- RbFeCl3 (P63/mmc), +1% biaxial strain in the (0001) plane: MACE-MPA-0 (machine-learned potential) mean atomic volume 26.8 Å3/atom